First-principles data

Ta3VN4O4 (space group Cm) was studied in DFT (r2SCAN), where its E_form equals -1.97 eV/atom.

Within PET-MAD-S 1.6+D3(BJ) (machine-learned potential), InSb3Se2Te4 (space group Pm) (remark: without LO-TO splitting) is found to have a highest phonon wavenumber at q = 0 (without LO–TO splitting) of 187 cm^-1.

Within DFT-PBEsol, Ga6AlAs6Sb (space group Cm) (-1.6% biaxial strain in the (001) plane) is found to have a first-shell Ga bond distance (max.) of 2.611 Å and a strain along the (001) plane normal of 1.264 %.

Within MACE-MPA-0 (machine-learned potential), Au2Ta2P3Cl3 (space group Amm2) (remark: without LO-TO splitting) is found to have a highest phonon wavenumber at q = 0 (without LO–TO splitting) of 338 cm^-1.